First-principles data

| Crystal | Symmetry | Functional | Result |
|---|---|---|---|
| Heusler CuAuZn₂ | Fm3̄m | r2SCAN | ρ 11.48 g/cm3; energy above the convex hull of competing phases 18 meV/atom; E_coh per atom 2.70 eV per atom; DOS at E_F 0.23 per eV per atom |
| Se₂O₅ | P2₁/c | r2SCAN+D4 | ρ 3.67 g/cm3; energy above the convex hull of competing phases 77 meV/atom |